Calculated properties

Within optB88-vdW//rev-vdW-DF2, the surface reaction BF(ads) → B(ads) + F(ads) on Ru(0001) (remark: the same calculation in rev-vdW-DF2 missed its lab check) is found to have an activation energy from the adsorbed reactant of 1.99 eV.